{"formula": "Hf3Ta2WN6", "sg": "P3m1, No. 156", "case": "-1.5% axial strain in the [11-20] direction", "xc": "r2SCAN meta-GGA", "mean transverse normal strain [%]": 0.396}
{"formula": "Ni6CuGe", "sg": "P-6m2, No. 187", "case": "+1% axial strain in the [1-100] direction", "xc": "DFT (PBEsol)", "mean transverse normal strain [%]": -0.332}